Crystal & Space group & Case & Method & Remark & Result \\
\hline
monoclinic zirconium oxide & P2₁/c & Zr-site Be, charge -2, atom: O with 1 Be at 1.53 Å and 2 Zr at 2.07 to 2.13 Å, 1.5 Å from the defect & HSE06 ΔSCF on r2SCAN geometries & such values missed their lab check & core-level O 1s binding-energy shift (relative to the same site in the perfect crystal) -0.19 eV; core-level O 1s binding-energy shift (relative to the mean over O's sites in the perfect crystal) -0.44 eV \\
clean (001) face of TiSi₂ in the C54 structure & - & O atom (bonded to C, and to Ti of the surface) of intact adsorbed CoCp(CO)2, coverage 0.64 per nm² & RPBE ΔSCF on r2SCAN+rVV10 geometries & not checked against measurements; the thin slab distorts; the surface is metastable, as it has a lower form; at best metastable, as a reacted form is lower; a bond of the surface opens & core-level O 1s binding-energy shift (relative to O bonded to C in gaseous CoCp(CO)2, after adding the adsorbate-free surface's work function) -3.67 eV \\
amorphous In-Ga-Zn oxide (In:Ga:Zn = 4:2:3) & - & O atom (neighbours Zn at 1.91 Å (which has 4 O), In at 2.11 Å (5 O), In at 2.14 Å (6 O), Zn at 2.26 Å (5 O)), defect-free, quenched sample 5 & LAK ΔSCF on r2SCAN geometries & not checked against measurements; a learned potential made the glass & core-level O 1s binding-energy shift (relative to its element's mean in the defect-free film) -0.30 eV \\
amorphous indium-gallium oxide (2:1 In:Ga) & - & O atom (of a hydroxyl; neighbours Ga at 1.92 Å (which has 5 O), In at 2.11 Å (6 O); H at 0.967 Å; 0.97 Å from the defect) at interstitial H (charge -1; as a hydroxyl; nearest metals Ga at 2.4 Å, In at 2.6 Å, In at 2.6 Å, Ga at 2.8 Å and In at 2.9 Å) & r2SCAN ΔSCF & a learned potential made the glass; metals trap two of the electrons, and in HSE06 such forms are almost never as stable as charge +1; without the cell's charged background, about 0.2 eV higher per unit of positive charge & core-level O 1s binding-energy shift (relative to its element's mean in the defect-free film) 1.68 eV \\
amorphous In-Ga-Zn-O (In:Ga:Zn = 3:1:2) & - & O atom (neighbours Ga at 1.87 Å (which has 4 O), In at 2.15 Å (5 O), In at 2.17 Å (5 O); 2.83 Å from the defect) at an O vacancy holding one H (charge +1; as H on metal; the missing O was bonded to 1 In, 1 Ga and 2 Zn; nearest metals Zn at 2.0 Å, Zn at 2.0 Å, In at 2.5 Å, Ga at 2.9 Å and Ga at 3.2 Å) & LAK ΔSCF on r2SCAN geometries & not checked against measurements; a learned potential made the glass; without the cell's charged background, about 0.2 eV higher per unit of positive charge & core-level O 1s binding-energy shift (relative to its element's mean in the defect-free film) 0.35 eV \\
am-InGaZnO₄ & - & O atom (of a hydroxyl; neighbours Zn at 2.08 Å (which has 4 O), Ga at 2.13 Å (5 O), In at 2.18 Å (5 O); H at 0.974 Å; 0.97 Å from the defect) at interstitial H (charge +1; as a hydroxyl; nearest metals Zn at 2.5 Å, Ga at 2.5 Å, In at 2.6 Å, In at 3.4 Å and In at 3.4 Å) & HSE06 ΔSCF on r2SCAN geometries & a learned potential made the glass; without the cell's charged background, about 0.2 eV higher per unit of positive charge & core-level O 1s binding-energy shift (relative to its element's mean in the defect-free film) 1.53 eV \\
amorphous Al2O3 on amorphous InGa3Zn2O8 & - & O atom (bonded to 4 Al at 1.80 to 2.07 Å; 4.6 Å into the amorphous Al2O3 from the interface) in a stack & PBEsol ΔSCF on HSE06 geometries & atoms' shifts narrowly missed their lab check; one small model of the interface; includes this model's interface dipole & core-level O 1s binding-energy shift (relative to the mean line inside the amorphous InGa3Zn2O8) 0.63 eV; initial-state part of the O 1s shift (relative to the mean line inside the amorphous InGa3Zn2O8) -0.50 eV; final-state (screening) part of the O 1s shift (relative to the mean line inside the amorphous InGa3Zn2O8) 1.13 eV \\
amorphous In-Ga oxide (In:Ga = 1:5) & - & O atom (of those within 4 Å) whose 1s level changes most at an O vacancy holding one H (charge +1) & LAK ΔSCF on r2SCAN geometries & not checked against measurements; a learned potential made the glass; without the cell's charged background, about 0.2 eV higher per unit of positive charge; some sites include a lasting rearrangement of the glass & core-level O 1s binding-energy shift (relative to its element's mean in the defect-free film, mean over 6 sites) 0.29 eV; core-level O 1s binding-energy shift (relative to its element's mean in the defect-free film, lowest of 6 sites) -0.51 eV; core-level O 1s binding-energy shift (relative to its element's mean in the defect-free film, highest of 6 sites) 0.64 eV \\
dried a-SiO₂ with strained, exposed Si atoms and 1.4 free OH groups per nm² & - & O atom (in C3H6O; bonded to C, and to Si of the surface) of reacted acetone (inserted into a surface Si-O bond), coverage 0.69 per nm² & HSE06 ΔSCF on r2SCAN+rVV10 geometries & not checked against measurements; one small patch, and a learned potential made the glass; the surface is metastable, as it has a lower form; other products may be lower & core-level O 1s binding-energy shift (relative to O bonded to C in gaseous acetone) 0.12 eV \\
sandwich of non-crystalline Al₂O₃ between TiN(001) slabs (oxygen content raised by 5.2 atoms per nm²) & - & O atom (bonded to 3 Al at 1.76 to 2.13 Å; 3.8 Å into the amorphous Al2O3 from the electrode's outer plane) in a stack & r2SCAN ΔSCF & atoms' shifts narrowly missed their lab check; one small model of the interface; the stack has a lower, rebuilt form; the shift's zero is unsure by a few tenths of an eV & core-level O 1s binding-energy shift (relative to the mean line 3 to 5.5 Å from the metal in the amorphous Al2O3) -0.21 eV \\
rutile (titania) & - & H in an interstitial position next to H in an interstitial position, charge +2, atom: O with 1 H at 0.98 Å and 3 Ti at 2.09 to 2.18 Å, 1.0 Å from the defect & PBEsol ΔSCF on r2SCAN geometries & such values missed their lab check & core-level O 1s binding-energy shift (relative to the perfect crystal) 1.56 eV \\
bilayer of a-ZrO₂ on top of a-Al₂O₃ & - & O atom (bonded to 1 Al at 1.85 Å and 3 Zr at 2.07 to 2.52 Å; 0.6 Å into the amorphous ZrO2 from the interface) in a stack & PBEsol ΔSCF on HSE06 geometries & atoms' shifts narrowly missed their lab check; one small model of the interface & core-level O 1s binding-energy shift (relative to the mean line inside the amorphous ZrO2) 0.54 eV; initial-state part of the O 1s shift (relative to the mean line inside the amorphous ZrO2) 0.16 eV; final-state (screening) part of the O 1s shift (relative to the mean line inside the amorphous ZrO2) 0.38 eV \\
bilayer of a-HfO₂ on top of a-In₃GaZn₂O₈ & - & O atom (bonded to 1 Ga at 1.86 Å, 1 Zn at 1.99 Å and 2 In at 2.20 to 2.25 Å; 1.7 Å into the amorphous In3GaZn2O8 from the interface) in a stack & HSE06 ΔSCF & atoms' shifts narrowly missed their lab check; one small model of the interface & core-level O 1s binding-energy shift (relative to the mean line inside the amorphous In3GaZn2O8) 0.70 eV \\
amorphous In-Ga-Zn-O (In:Ga:Zn = 4:1:1) & - & O atom (of a hydroxyl; neighbours In at 2.16 Å (which has 5 O), In at 2.18 Å (5 O); H at 0.982 Å; 0.98 Å from the defect) at an O vacancy holding two H (charge +2; as one H on metal and a hydroxyl; the missing O was bonded to 3 In and 1 Ga; nearest metals In at 2.2 Å, In at 2.2 Å, In at 2.3 Å, Ga at 2.4 Å and In at 3.1 Å) & r2SCAN ΔSCF & a learned potential made the glass; without the cell's charged background, about 0.2 eV higher per unit of positive charge & core-level O 1s binding-energy shift (relative to its element's mean in the defect-free film) 1.24 eV \\
orthorhombic Hf0.5Zr0.5O2(100) on amorphous SiO2 & - & O atom (bonded to 2 Zr at 2.04 to 2.16 Å and 1 Hf at 2.07 Å; 2.4 Å from the defect's centre; 2.9 Å into the orthorhombic Hf0.5Zr0.5O2 from the interface) at an O vacancy (charge 0; 1.8 Å into the orthorhombic Hf0.5Zr0.5O2 from the interface) in a stack & PBEsol ΔSCF on HSE06 geometries & atoms' shifts narrowly missed their lab check; one small model of the interface; the alloy is an ordered stand-in & core-level O 1s binding-energy shift (relative to the mean line inside the orthorhombic Hf0.5Zr0.5O2 without the defect) -0.28 eV; initial-state part of the O 1s shift (relative to the mean line inside the orthorhombic Hf0.5Zr0.5O2 without the defect) -0.19 eV; final-state (screening) part of the O 1s shift (relative to the mean line inside the orthorhombic Hf0.5Zr0.5O2 without the defect) -0.09 eV \\
HfZrO4 & Pc & interstitial H, polar orthorhombic phase, Hf and Zr in alternate (001) planes, charge +1, atom: O with 1 H at 0.98 Å, 2 Hf at 2.16 to 2.26 Å and 1 Zr at 2.35 Å, 1.0 Å from the defect & HSE06 ΔSCF on r2SCAN geometries & such values missed their lab check & core-level O 1s binding-energy shift (relative to the same site in the perfect crystal) 2.60 eV; core-level O 1s binding-energy shift (relative to the mean over O's sites in the perfect crystal) 2.36 eV \\
amorphous In-Ga-Zn-O (In:Ga:Zn = 5:1:3) & - & O atom (neighbours Zn at 2.01 Å (which has 4 O), In at 2.13 Å (5 O), In at 2.15 Å (5 O), Zn at 2.16 Å (4 O); 2.31 Å from the defect) at an O vacancy (charge +2; the missing O was bonded to 2 In, 1 Ga and 1 Zn; nearest metals In at 2.3 Å, In at 2.3 Å, Zn at 2.5 Å, Ga at 2.9 Å and In at 3.3 Å) & LAK ΔSCF on r2SCAN geometries & not checked against measurements; a learned potential made the glass; the structure isn't a minimum in HSE06; includes a lasting rearrangement of the glass; without the cell's charged background, about 0.2 eV higher per unit of positive charge & core-level O 1s binding-energy shift (relative to its element's mean in the defect-free film) 0.08 eV \\
bare (010) β-Ga₂O₃ & - & O atom (in ClMoO2; bonded to Mo) of the adsorbed product of the step MoO2Cl2 → MoO2Cl* + Cl*, coverage 0.73 per nm² & r2SCAN ΔSCF on r2SCAN+rVV10 geometries & not checked against measurements; the surface is metastable, as it has a lower form; the product may have lower forms; less sure, as electrons probably drifted into a level that the hole pulls down & core-level O 1s binding-energy shift (relative to O bonded to Mo in gaseous MoO2Cl2) -1.04 eV; final-state (screening) part of the O 1s shift (relative to O bonded to Mo in gaseous MoO2Cl2) -1.41 eV \\
bilayer of a-Al₂O₃ on top of a-InGaZn₄O₇ & - & O atom (bonded to 3 Al at 1.77 to 1.92 Å; 5.0 Å into the amorphous Al2O3 from the interface) in a stack & PBEsol ΔSCF on HSE06 geometries & atoms' shifts narrowly missed their lab check; one small model of the interface; includes this model's interface dipole & core-level O 1s binding-energy shift (relative to the mean line inside the amorphous InGaZn4O7) 0.16 eV; initial-state part of the O 1s shift (relative to the mean line inside the amorphous InGaZn4O7) -1.24 eV; final-state (screening) part of the O 1s shift (relative to the mean line inside the amorphous InGaZn4O7) 1.40 eV \\
Al-doped HfO₂/SiO₂ bilayer on the Si(001) substrate & - & O atom (bonded to 2 Si at 1.63 to 1.65 Å with an angle of 147°; 1.6 Å from the defect's centre; 0.1 Å into the Si from the Si/SiO2 interface at the channel's upper face) at a Si dangling bond (backed by two Si and one O) (charge 0; spin moment 1 μB; 0.6 Å into the Si from the Si/SiO2 interface at the channel's upper face) in a stack & PBEsol ΔSCF on HSE06 geometries & atoms' shifts narrowly missed their lab check; one small model of the interface; the mean of any spin-split line; includes this model's interface dipole & core-level O 1s binding-energy shift (relative to the mean line inside the amorphous SiO2 on the channel's upper face without the defect) -1.15 eV \\
sapphire (aluminium oxide) & - & H in an interstitial position next to a missing O atom, charge -3, atom: O with 3 Al at 1.75 to 1.84 Å, 2.9 Å from the defect & HSE06 ΔSCF on r2SCAN geometries & such values missed their lab check & core-level O 1s binding-energy shift (relative to the perfect crystal) -2.43 eV \\
amorphous indium-gallium oxide (3:1 In:Ga) & - & O atom (neighbours Ga at 1.82 Å (which has 4 O), In at 2.08 Å (5 O), In at 2.13 Å (5 O); 2.39 Å from the defect) at an O vacancy (charge +2; the missing O was bonded to 4 In; nearest metals In at 2.4 Å, In at 2.5 Å, In at 2.6 Å, In at 3.1 Å and In at 3.2 Å) & LAK ΔSCF on r2SCAN geometries & not checked against measurements; a learned potential made the glass; includes a lasting rearrangement of the glass; without the cell's charged background, about 0.2 eV higher per unit of positive charge & core-level O 1s binding-energy shift (relative to its element's mean in the defect-free film) 0.35 eV \\
am-In₂O₃ & - & O atom (neighbours In at 2.13 Å (which has 5 O), In at 2.15 Å (6 O), In at 2.51 Å (6 O), In at 2.54 Å (6 O); 1.97 Å from the defect) at an O vacancy (charge +2; the missing O was bonded to 4 In; nearest metals In at 2.0 Å, In at 2.4 Å, In at 2.5 Å, In at 2.7 Å and In at 3.2 Å) & HSE06 ΔSCF on r2SCAN geometries & not checked against measurements; a learned potential made the glass; includes a lasting rearrangement of the glass; without the cell's charged background, about 0.2 eV higher per unit of positive charge & core-level O 1s binding-energy shift (relative to its element's mean in the defect-free film) 0.43 eV \\
wurtzite AlN & P63mc & interstitial O, charge -2, atom: O with 3 Al at 1.79 Å, part of the defect & PBEsol ΔSCF on r2SCAN geometries & such values missed their lab check & core-level O 1s binding-energy shift (relative to O on N's site at charge +1) -5.21 eV \\
Cl/Si(100)-(2×1) (1 ML, one Cl per dimer atom) & - & O atom (bonded to 2 Si of the surface) of reacted N2O (split into N2 (with no bond to the surface) and O (on Si)), coverage 0.85 per nm² & PBEsol ΔSCF on r2SCAN+rVV10 geometries & not checked against measurements; other products may be lower & core-level O 1s binding-energy shift (relative to O bonded to N in gaseous N2O) -4.79 eV \\
bilayer of a-HfO₂ on top of a-InGaZn₄O₇ & - & mean line of the regular O atoms inside the amorphous HfO2 in a stack & PBEsol ΔSCF on HSE06 geometries & one small model of the interface; includes this model's interface dipole & core-level O 1s binding-energy shift (relative to the mean line inside the amorphous InGaZn4O7) -0.49 eV \\
zincite (zinc(II) oxide) & - & missing Zn atom next to Zn-site Al, charge -1, atom: O with 1 Al at 1.73 Å and 2 Zn at 1.93 to 1.94 Å, 1.7 Å from the defect & r2SCAN ΔSCF & such values missed their lab check & core-level O 1s binding-energy shift (relative to the perfect crystal) -0.61 eV; initial-state part of the O 1s shift (relative to the perfect crystal) -1.08 eV; final-state (screening) part of the O 1s shift (relative to the perfect crystal) 0.47 eV \\
amorphous Y2O3 on amorphous SiO2 & - & O atom (bonded to 2 Si at 1.60 Å with an angle of 138°; 6.1 Å into the amorphous SiO2 from the interface) in a stack & r2SCAN ΔSCF on HSE06 geometries & atoms' shifts narrowly missed their lab check; one small model of the interface; includes this model's interface dipole & core-level O 1s binding-energy shift (relative to the mean line inside the amorphous Y2O3) 3.66 eV \\
bare TiN (100) substrate & - & O atom (bonded to C, and to Ti of the surface) of intact adsorbed acetic acid, coverage 0.86 per nm² & RPBE ΔSCF on r2SCAN+rVV10 geometries & not checked against measurements & core-level O 1s binding-energy shift (relative to O bonded to C in gaseous AcOH, after adding the adsorbate-free surface's work function) -2.95 eV \\
monoclinic HfO2(010) between TiN(001) electrodes with 7.5 more O per nm² & - & O atom (bonded to 4 Hf at 2.13 to 2.37 Å; 2.0 Å from the defect's centre; 4.5 Å into the monoclinic HfO2(010) from the electrode's outer plane) at an O vacancy (4.4 Å into the monoclinic HfO2(010) from the electrode's outer plane) in a stack & r2SCAN ΔSCF & atoms' shifts narrowly missed their lab check; one small model of the interface; the shift's zero is unsure by a few tenths of an eV & core-level O 1s binding-energy shift (relative to the mean line 3 to 5.5 Å from the metal in the monoclinic HfO2(010) without the defect) 0.85 eV \\
amorphous In-Ga-Zn oxide (In:Ga:Zn = 2:1:3) & - & O atom (neighbours Zn at 2.01 Å (which has 4 O), In at 2.14 Å (5 O), In at 2.14 Å (5 O), In at 2.37 Å (5 O)), defect-free, quenched sample 2 & HSE06 ΔSCF on r2SCAN geometries & not checked against measurements; a learned potential made the glass & core-level O 1s binding-energy shift (relative to its element's mean in the defect-free film) 0.01 eV \\
magnesia & Fm-3m & Mg-site Ti, charge +2, atom: O with 1 Ti at 1.99 Å and 5 Mg at 2.15 to 2.27 Å, 2.0 Å from the defect & HSE06 ΔSCF on r2SCAN geometries & such values missed their lab check & core-level O 1s binding-energy shift (relative to the perfect crystal) 1.43 eV \\